Computed values

| Formula | Space group | System | Functional | Remark | Result |
|---|---|---|---|---|---|
| zinc(II) oxide | - | (10-10) film, about 8 Å thick | PBEsol | - | calculated energy gap 1.0 eV |
| Al2 N6 Sc3 Y1 | P3m1, no. 156 | - | r2SCAN | - | unit cell dimension a 3.142 Å; lattice constant c 15.30 Å |
| SiC | P63/mmc | (10-10) surface, 7.5 Å film | PBE | - | electronic DOS in a window of about ±0.2 eV centered on the Fermi energy 0.441 states/eV per atom |
| diamond-cubic germanium | - | (111)-oriented surface, 6.7 Å film, hydrogen-capped | r2SCAN | - | calculated energy gap 0.8 eV |
| iron rhodium | - | (110) film, about 10 Å thick, with Zr for the outermost Fe | PBEsol | - | vacuum work function 4.0 eV |
| Ca1 Nb2 O8 Zr1 | C2, no. 5 | neutral O vacancy (site 1 of 4), 24-atom cell, from the pure elements | MS2 | doubtful: it includes the strain energy of another functional's geometry | formation energy E_f 5.5 eV |
| As2 Ba1 Cu2 | I4/mmm, no. 139 | (101)-oriented surface, 7.9 Å film | PBEsol | - | vacuum work function 4.4 eV |
| Co1 Fe2 Mn1 | Imm2, no. 44 | (010)-oriented surface, 6.0 Å film | r2SCAN | - | electronic DOS in a window of about ±0.2 eV centered on the Fermi energy 0.828 states/eV per atom; spin polarization around the Fermi energy -64.32 %; largest on-site spin moment 3.638 μB |
| AlGaCl6 | - | Pb substituting for Ga in a sheet, 1 in 4 | PBEsol | - | ionization potential (IP) 6.7 eV |
| Bi1 O4 Y1 | I4₁/amd, no. 141 | Ba incorporated on the Y sublattice, 1 in 4 | r2SCAN | - | substitution energy E_sub 5.6 eV |
| P1 S3 Zn1 | C2/m, no. 12 | sheet, 2 layers | HSE06 | - | ionization potential (IP) 6.7 eV |
| SnSi5C6 | P3m1 | N substituting for C (site 6 of 6), 16.7% N | LDA | doubtful: the moment doesn't fit the electron count, so bands are partly filled on this k-mesh | total magnetization of the cell 0.571 μB; largest on-site spin moment 0.085 μB |
| Cu3 Sn1 | P6₃/mmc, no. 194 | (0001)-oriented surface, 6.5 Å film | r2SCAN+D3(BJ) | doubtful: it includes the strain energy of another functional's geometry | surface energy per unit area 1.5 J m-2 |
| Al2 As3 Ga1 | P3m1, no. 156 | neutral As vacancy (next to 4 Al), 24-atom cell | r2SCAN | doubtful: the moment doesn't fit the electron count, so bands are partly filled on this k-mesh | total magnetization of the cell 0.777 μB; largest on-site spin moment 0.053 μB |
| Cd3 Se1 Te2 | Imm2, no. 44 | (010)-oriented surface, 13.8 Å film | HSE06@PBE | - | calculated E_g^dir 1.696 eV |
| Co1 P1 W1 | Pnma, no. 62 | Re incorporated on the W sublattice, 1 in 8 | PET-OMat-S (machine-learned potential) | - | substitution energy E_sub 0.3 eV |
| Al1 Ru2 Ti1 | P4/mmm, no. 123 | - | r2SCAN | - | heat of formation -0.8 eV per atom |
| Hf4 S12 Ti1 Zr1 | - | sheet | PBEsol | - | average distance from each atom to its closest neighbor 2.488 Å; vertical distance between the top and bottom atoms 2.920 Å; unit cell dimension a 7.141 Å; b lattice parameter 9.417 Å; average nearest-neighbor distance around Zr (CN = 6) 2.542 Å; average nearest-neighbor distance around Ti (CN = 6) 2.438 Å |
| Zn3Pb5O8 | P4mm | Ga substituting for Pb (site 1 of 5), 1 in 10 | PBE+D3(BJ) | - | unit cell dimension a 4.000 Å; lattice constant c 17.81 Å; average distance from the dopant site to its 4 nearest neighbors 2.010 Å; atomic volume change ΔΩ/Ω_0 -2.435 % |
| Heusler MnNi₂Sn | Fm-3m, no. 225 | (110)-oriented surface, 6.3 Å film | PBE | - | net magnetization 1.1 μB/atom |
| hafnium diselenide | - | Pt incorporated on the Hf sublattice in a sheet, 1 in 12 | PBEsol | - | unit cell dimension a 3.686 Å; vertical distance between the top and bottom atoms 3.152 Å; average distance from the dopant site to its 6 nearest neighbors 2.550 Å; areal strain based on area per atom -1.107 % |
| NiSi | - | (001) film, about 8 Å thick | PBE | - | unit cell dimension a 3.350 Å; b lattice parameter 5.190 Å; average distance from each atom to its closest neighbor 2.283 Å; vertical distance between the top and bottom atoms 7.139 Å |
| ordered Ge₀.₄Si₀.₆ | Cm, no. 8 | As incorporated on the Si sublattice (site 4 of 6), 1 in 18 | r2SCAN | - | substitution energy E_sub 0.6 eV |
| ordered GeS₀.₂₅Te₀.₇₅ | Cm, no. 8 | neutral antisite Ge on the S sublattice, 32-atom cell | r2SCAN | - | mean outward NN displacement Δr around the defect -0.086 Å; largest displacement of a host atom 0.250 Å |